First-principles data

According to DFT-r2SCAN, the calcium nickel iridium oxide Ca4NiIr3O14 (R-3m) has a formation energy of -1.8 eV atom⁻¹.